First-principles data

Crystal  System  Functional  Remark  Lower principal value of the electrode's lattice-mismatch strain when fitted to the film (positive if stretched) [%]  Upper principal value of the electrode's lattice-mismatch strain when fitted to the film (positive if stretched) [%]
(001)-oriented ferroelectric KNbO$_3$ film (P4mm) sandwiched between short-circuited VN(001) electrodes  17 cation planes thick, ending in NbO2, rock-salt VN strained to fit the film, abrupt single-domain model  r²SCAN+rVV10  not checked against measurements  -3.1  -3.1
a shorted capacitor of tetragonal (P4mm) BaTiO3 (001) between Pt(001) electrodes  9 cation planes thick, ending in BaO, fcc Pt strained to fit the film, abrupt single-domain model  r²SCAN+rVV10  not checked against measurements  0.8  0.8
shorted KNbO$_3$ FeCAP (P4mm phase, (001) orientation) with MoO$_2$-terminated SrMoO$_3$(001) on both sides  single-domain KO-terminated slab, 17 cation layers thick, cubic perovskite SrMoO$_3$ constrained to the slab's in-plane lattice, abrupt contacts  r²SCAN+rVV10  not checked against measurements  -0.3  -0.3
a shorted capacitor of wurtzite GaN (0001) between Mo-ended MoN(0001) electrodes  8 cation planes thick, NiAs-type MoN strained to fit the film, single domain  r²SCAN+rVV10  not checked against measurements  -3.4  -3.4
short-circuited metal-insulator-metal stack (metal: Cu(111), insulator: wurtzite Al$_{0.86}$Sc$_{0.14}$N(0001))  8 cation layers thick, ordered alloy with minority cations in zigzag chains, fcc Cu strained to match the film, abrupt interfaces, single domain  r²SCAN+rVV10  not checked against measurements  -4.2  -4.0
tetragonal (P4mm) KNbO$_3$(001) sandwiched between short-circuited Au(001) electrodes  17 cation planes thick, ending in KO, fcc Au strained to fit the film, abrupt single-domain model  r²SCAN+rVV10  not checked against measurements  -3.5  -3.5
short-circuited metal-insulator-metal stack (metal: Pt(111), insulator: wurtzite ZnO(0001))  t$_{FE}$ = 8 cation layers, Pt (FCC) strained to match the FE, single domain, abrupt metal/FE interfaces  r²SCAN+rVV10  not checked against measurements  0.4  0.4
shorted BaTiO$_3$ FeCAP (P4mm phase, (001) orientation) with SrO-terminated SrRuO$_3$(001) on both sides  TiO$_2$-terminated film of 17 cation planes under -2% biaxial strain, cubic perovskite SrRuO$_3$ electrodes coherently strained to the film, sharp interfaces, monodomain  r²SCAN+rVV10  not checked against measurements  -0.9  -0.9
a shorted capacitor of polar (Pca21) ZrO2 (001) between W(110) electrodes  4 cation planes thick, bcc W strained to fit the film, abrupt single-domain model, polarization counted from cubic fluorite  r²SCAN+rVV10  not checked against measurements  0.8  2.6
shorted FeCAP made of (001)-oriented Pca21 Hf$_{0.5}$Zr$_{0.5}$O$_2$ and (111)-oriented, titanium-terminated TiN electrodes  abrupt monodomain MFM stack, ordered alloy of 4 cation layers, rs-TiN strained to the ferroelectric's lattice, P with respect to cubic fluorite  r²SCAN+rVV10  not checked against measurements  1.2  1.4
short-circuited metal-insulator-metal stack (metal: Cr(110), insulator: wurtzite GaN(0001))  8 cation planes thick, bcc Cr strained to fit the film, single domain  r²SCAN+rVV10  not checked against measurements  -2.3  -0.3
shorted thin-film capacitor of wurtzite-structured Al$_{0.67}$Sc$_{0.33}$N(0001) with Ti-terminated TiN(111) as top and bottom electrodes  8 cation planes thick, ordered alloy with zigzag chains of the rarer cation, at -2% biaxial strain, rock-salt TiN strained to fit the film, abrupt single-domain model  r²SCAN+rVV10  not checked against measurements  -7.5  -7.0